First-principles data

PtNiTe$_2$ (space group R3m, #160), (0001) biaxial strain, ε = -1.6% / PBEsol / ε$_⊥$ (normal to the (0001) plane) 2.057 %
WC-type NbN (space group P$\bar{6}$m2, #187), (0001) biaxial strain, ε = +1.5% / PBEsol / ε$_⊥$ (normal to the (0001) plane) -0.522 %
K$_5$AgS$_3$ (space group P$\bar{6}$2m, #189), (0001) biaxial strain, ε = +1.5% / PBEsol / ε$_⊥$ (normal to the (0001) plane) 0.003 %
ordered Cd$_{0.5}$Zn$_{0.5}$S (space group P3m1, #156), (0001) biaxial strain, ε = +4.5% / PBE / ε$_⊥$ (normal to the (0001) plane) -3.004 %
Au4Zn (space group R-3m), -1.2% biaxial strain in the (0001) plane / PBE / ε$_⊥$ (normal to the (0001) plane) 1.357 %
AlB2-type HoB$_2$, (0001) biaxial strain, ε = -2% / PBE / ε$_⊥$ (normal to the (0001) plane) 0.861 %
NbWS2Se2 (space group P3m1), -2.4% biaxial strain in the (0001) plane / PBE+D3(BJ) / ε$_⊥$ (normal to the (0001) plane) 0.712 %
Ga$_2$AlN$_3$ (space group R3, #146), (0001) biaxial strain, ε = -1.2% / PBE / ε$_⊥$ (normal to the (0001) plane) 0.560 %
Si$_3$CGe$_2$ (space group P3m1, #156), (0001) biaxial strain, ε = -4.5% / PBEsol / ε$_⊥$ (normal to the (0001) plane) 2.760 %
ordered HfS$_{0.4}$Se$_{1.6}$ (space group P$\bar{3}$m1, #164), (0001) biaxial strain, ε = +3% / PBE+D3(BJ) / ε$_⊥$ (normal to the (0001) plane) -1.286 %
ordered Ge$_{0.5}$Sn$_{0.5}$TaC (space group P3m1, #156), (0001) biaxial strain, ε = -1% / LDA / ε$_⊥$ (normal to the (0001) plane) 0.797 %
beta-GaS (space group P6$_3$/mmc, #194), (0001) biaxial strain, ε = +1% / PBE+D3(BJ) / ε$_⊥$ (normal to the (0001) plane) -0.547 %
CdGeP$_2$ (space group R3m, #160), (0001) biaxial strain, ε = +1.5% / PBEsol / ε$_⊥$ (normal to the (0001) plane) -0.989 %
β-Si3N4 (space group P63/m), +1% biaxial strain in the (0001) plane / PBEsol / ε$_⊥$ (normal to the (0001) plane) -0.399 %
LiScS$_2$ (space group P3m1, #156), (0001) biaxial strain, ε = +1% / PBE+D3(BJ) / ε$_⊥$ (normal to the (0001) plane) -1.042 %
Ti$_2$Nb$_2$VN$_5$ (space group R3m, #160), (0001) biaxial strain, ε = +1% / LDA / ε$_⊥$ (normal to the (0001) plane) -0.924 %